We ran AM05 on Ba₃Mg₃Pd₃ZnCd₂ in Cm, no. 8 (remark: doubtful: it includes the strain energy of another functional's geometry) and found that its alloy formation enthalpy from the R3m parent compounds BaMgPdZn and BaMgPdCd is 1.348 meV per atom.